First-principles data

Compound & Functional & Remark & Result \\
\hline
amorphous Hf0.4Y0.23Al0.21Zr0.16O1.599N0.12 & r2SCAN+rVV10 & a learned potential made the glass & gravimetric density 6.836 g cm⁻³; elastic modulus 143 GPa; mean coordination of the cations 6.00; average nearest-neighbor bond length 2.123 Å; energy of formation ΔEf -3.51 eV atom⁻¹ \\
amorphous Si0.92La0.08O0.518N0.962 & r2SCAN+rVV10 & a learned potential made the glass & gravimetric density 3.274 g cm⁻³; elastic modulus 177 GPa; mean coordination of the cations 4.24; average nearest-neighbor bond length 1.827 Å; energy of formation ΔEf -1.72 eV atom⁻¹ \\
amorphous Sb31Se63S6 & r2SCAN+rVV10 & a learned potential made the glass & gravimetric density 4.948 g cm⁻³; elastic modulus 19.0 GPa; average nearest-neighbor bond length 2.590 Å; energy of formation ΔEf -0.111 eV atom⁻¹ \\
amorphous 27.4In2O3·33.1ZnO·25.5WO3·14SnO2 & r2SCAN+rVV10 & a learned potential made the glass & gravimetric density 6.753 g cm⁻³; elastic modulus 93.2 GPa; mean coordination of the cations 5.32; average nearest-neighbor bond length 2.054 Å; energy of formation ΔEf -1.87 eV atom⁻¹ \\
amorphous 36.1Ta2O5·34SiO2·29.9SrO & r2SCAN+rVV10 & a learned potential made the glass & gravimetric density 5.934 g cm⁻³; elastic modulus 71.8 GPa; mean coordination of the cations 5.59; average nearest-neighbor bond length 2.092 Å; energy of formation ΔEf -3.09 eV atom⁻¹ \\
amorphous Si0.84Al0.16O0.608N0.875 & r2SCAN+rVV10 & a learned potential made the glass & gravimetric density 2.918 g cm⁻³; elastic modulus 197 GPa; mean coordination of the cations 4.03; average nearest-neighbor bond length 1.727 Å; energy of formation ΔEf -1.80 eV atom⁻¹ \\
amorphous 47.1SrO·17.6Al2O3·35.3SiO2 & r2SCAN+rVV10 & a learned potential made the glass & gravimetric density 3.494 g cm⁻³; elastic modulus 69.6 GPa; mean coordination of the cations 5.14; average nearest-neighbor bond length 2.165 Å; energy of formation ΔEf -3.23 eV atom⁻¹ \\
amorphous 38SnO2·35ZnO·27GeO2 & r2SCAN+rVV10 & a learned potential made the glass & gravimetric density 5.674 g cm⁻³; elastic modulus 98.7 GPa; mean coordination of the cations 4.97; average nearest-neighbor bond length 1.979 Å; energy of formation ΔEf -1.70 eV atom⁻¹ \\
Co64Si10B26 glass & DFT (r2SCAN) & a learned potential made the glass & gravimetric density 7.662 g cm⁻³; CN_avg 12.0; average nearest-neighbor bond length 2.368 Å; energy of formation ΔEf -0.0763 eV atom⁻¹ \\
amorphous 70ZnO·30HfO2 & r2SCAN+rVV10 & a learned potential made the glass & gravimetric density 7.054 g cm⁻³; elastic modulus 105 GPa; mean coordination of the cations 4.81; average nearest-neighbor bond length 2.031 Å; energy of formation ΔEf -2.37 eV atom⁻¹ \\
Fe37Co30Si16B17 glass & DFT (r2SCAN) & a learned potential made the glass & gravimetric density 7.154 g cm⁻³; CN_avg 12.0; average nearest-neighbor bond length 2.452 Å; energy of formation ΔEf -0.0851 eV atom⁻¹ \\
amorphous Al95La5 oxynitride with 50% N & r2SCAN+rVV10 & a learned potential made the glass & gravimetric density 3.378 g cm⁻³; elastic modulus 196 GPa; mean coordination of the cations 4.34; average nearest-neighbor bond length 1.909 Å; energy of formation ΔEf -2.25 eV atom⁻¹ \\
amorphous 65Al2O3·35La2O3 & r2SCAN+rVV10 & a learned potential made the glass & gravimetric density 4.607 g cm⁻³; elastic modulus 111 GPa; mean coordination of the cations 5.40; average nearest-neighbor bond length 2.143 Å; energy of formation ΔEf -3.44 eV atom⁻¹ \\
amorphous Sb20Te48Se32 & r2SCAN+rVV10 & a learned potential made the glass & gravimetric density 5.534 g cm⁻³; elastic modulus 19.8 GPa; CN_avg 2.44; average nearest-neighbor bond length 2.734 Å; energy of formation ΔEf -0.0141 eV atom⁻¹ \\
amorphous 57ZnO·25SnO2·18WO3 & r2SCAN+rVV10 & a learned potential made the glass & gravimetric density 6.233 g cm⁻³; elastic modulus 89.1 GPa; mean coordination of the cations 4.85; average nearest-neighbor bond length 1.985 Å; energy of formation ΔEf -1.81 eV atom⁻¹ \\
amorphous 50.3SnO2·15.5In2O3·13.5Ga2O3·20.6ZnO & r2SCAN+rVV10 & a learned potential made the glass & gravimetric density 6.277 g cm⁻³; elastic modulus 115 GPa; mean coordination of the cations 5.32; average nearest-neighbor bond length 2.051 Å; energy of formation ΔEf -1.79 eV atom⁻¹ \\
Ni52Fe25B23 glass & DFT (r2SCAN) & a learned potential made the glass & gravimetric density 7.950 g cm⁻³; CN_avg 11.9; average nearest-neighbor bond length 2.396 Å; energy of formation ΔEf -0.0659 eV atom⁻¹ \\
amorphous Si84Al10Mg6 oxide & r2SCAN+rVV10 & a learned potential made the glass & gravimetric density 2.291 g cm⁻³; elastic modulus 70.2 GPa; mean coordination of the cations 4.03; average nearest-neighbor bond length 1.658 Å; energy of formation ΔEf -2.97 eV atom⁻¹ \\
amorphous 83.5Al2O3·16.5HfO2 & r2SCAN+rVV10 & a learned potential made the glass & gravimetric density 3.894 g cm⁻³; elastic modulus 153 GPa; mean coordination of the cations 4.73; average nearest-neighbor bond length 1.845 Å; energy of formation ΔEf -3.27 eV atom⁻¹ \\
amorphous Sn41Zn21W20Al18 oxide & r2SCAN+rVV10 & a learned potential made the glass & gravimetric density 6.040 g cm⁻³; elastic modulus 103 GPa; mean coordination of the cations 5.24; average nearest-neighbor bond length 1.966 Å; energy of formation ΔEf -2.08 eV atom⁻¹ \\
amorphous Al51Si49 oxynitride with 49% N & r2SCAN+rVV10 & a learned potential made the glass & gravimetric density 2.993 g cm⁻³; elastic modulus 172 GPa; mean coordination of the cations 4.18; average nearest-neighbor bond length 1.784 Å; energy of formation ΔEf -2.09 eV atom⁻¹ \\
amorphous 71.8ZnO·10.5Ga2O3·17.7SnO2 & r2SCAN+rVV10 & a learned potential made the glass & gravimetric density 5.611 g cm⁻³; elastic modulus 95.6 GPa; mean coordination of the cations 4.51; average nearest-neighbor bond length 1.979 Å; energy of formation ΔEf -1.68 eV atom⁻¹ \\
amorphous Ta60Zr40 oxide & r2SCAN+rVV10 & a learned potential made the glass & gravimetric density 6.821 g cm⁻³; elastic modulus 110 GPa; mean coordination of the cations 6.01; average nearest-neighbor bond length 2.039 Å; energy of formation ΔEf -3.26 eV atom⁻¹ \\
amorphous As50In10Ge8Se32 & r2SCAN+rVV10 & a learned potential made the glass & gravimetric density 4.948 g cm⁻³; elastic modulus 29.0 GPa; CN_avg 3.02; average nearest-neighbor bond length 2.526 Å; energy of formation ΔEf -0.0952 eV atom⁻¹ \\
amorphous Al83Ta17 oxide & r2SCAN+rVV10 & a learned potential made the glass & gravimetric density 4.466 g cm⁻³; elastic modulus 160 GPa; mean coordination of the cations 4.89; average nearest-neighbor bond length 1.849 Å; energy of formation ΔEf -3.18 eV atom⁻¹ \\
amorphous Ge11As11Se78 & r2SCAN+rVV10 & a learned potential made the glass & gravimetric density 4.226 g cm⁻³; elastic modulus 12.9 GPa; CN_avg 2.33; average nearest-neighbor bond length 2.384 Å; energy of formation ΔEf -0.0534 eV atom⁻¹ \\
amorphous Si71Ca29 oxynitride with 18% N & r2SCAN+rVV10 & a learned potential made the glass & gravimetric density 2.666 g cm⁻³; elastic modulus 84.1 GPa; mean coordination of the cations 4.52; average nearest-neighbor bond length 1.937 Å; energy of formation ΔEf -2.72 eV atom⁻¹ \\
amorphous 49.7SnO2·15.3Al2O3·12.1In2O3·22.9SiO2 & r2SCAN+rVV10 & a learned potential made the glass & gravimetric density 5.126 g cm⁻³; elastic modulus 111 GPa; mean coordination of the cations 5.15; average nearest-neighbor bond length 1.963 Å; energy of formation ΔEf -2.28 eV atom⁻¹ \\
amorphous Zn45In40Ga15 oxide & r2SCAN+rVV10 & a learned potential made the glass & gravimetric density 6.091 g cm⁻³; elastic modulus 104 GPa; mean coordination of the cations 4.78; average nearest-neighbor bond length 2.053 Å; energy of formation ΔEf -1.71 eV atom⁻¹ \\
amorphous As11Sb50Se23S16 & r2SCAN+rVV10 & a learned potential made the glass & gravimetric density 5.223 g cm⁻³; elastic modulus 24.2 GPa; CN_avg 2.75; average nearest-neighbor bond length 2.668 Å; energy of formation ΔEf -0.0695 eV atom⁻¹ \\
amorphous 19.3Al2O3·36SiO2·30.7MgO·14K2O & r2SCAN+rVV10 & a learned potential made the glass & gravimetric density 2.571 g cm⁻³; elastic modulus 72.4 GPa; mean coordination of the cations 4.84; average nearest-neighbor bond length 2.142 Å; energy of formation ΔEf -2.95 eV atom⁻¹ \\
Fe68B15P17 glass & DFT (r2SCAN) & a learned potential made the glass & gravimetric density 6.889 g cm⁻³; CN_avg 11.7; average nearest-neighbor bond length 2.466 Å; energy of formation ΔEf -0.0971 eV atom⁻¹ \\